According to r2SCAN, SrPtAl2 (P21/m, monoclinic) has an E_form of -0.89 eV per atom. According to PBEsol, AgCu2GaTe4 (I-42m, tetragonal) ((001)-plane biaxial strain: +2%) has an atomic volume of 27.0 Å^3/atom. At the r2SCAN level, Ti4Ni2Si3Ge (Amm2, orthorhombic) (constrained to the Ti4Pd2Si3Ge lattice) shows a theoretical Eg of 0.00 eV. According to r2SCAN, Ba2ScSnO6 (Fm-3m) has a cell parameter a of 8.317 Å, a crystallographic density Dx of 6.170 g/cc and an avg. NN distance rNN of 2.241 Å. According to r2SCAN, PdCuAsO (P4/nmm, tetragonal) ((001)-plane biaxial strain: +0.75%) has a perpendicular strain ε⊥ along the (001) normal of -0.903 %. At the OFR2 level, VAu2 (P6/mmm, hexagonal) (constrained to the NbAu2 lattice) shows a theoretical Eg of 0.00 eV. According to HSE06, EuGe2-type barium disilicide (-3% axial strain in the [1-100] direction) has a mean density of states in a window of roughly ±0.2 eV centred on EF of 0.205 states/eV per atom and a mean Fermi speed of 6.684 10⁵ m/s. According to LDA, Ni4AgSe8 (F-43m) (+2.4% uniaxial strain along [111]) has a mean density of states in a window of roughly ±0.4 eV centred on EF of 0.624 states/eV per atom, an energy relative to the unstrained structure of 2.062 meV/atom and a tension-positive uniaxial stress of 1.362 GPa. According to PET-OMat-S (machine-learned potential), MoW2Ge (Ama2, orthorhombic) has an E_form of 0.06 eV per atom. According to SevenNet-l3i5 (machine-learned potential), Cu2HgSnTe4 (Ama2) has a bulk elastic modulus of 41 GPa. At the HSE12 level, Pt7Cu (Fm-3m, cubic) (at 5 GPa) shows a mean density of states in a window of roughly ±0.2 eV centred on EF of 0.590 states/eV per atom. At the r2SCAN level, Cs6O2ClBr (Cmmm) shows an E_form of -1.52 eV per atom.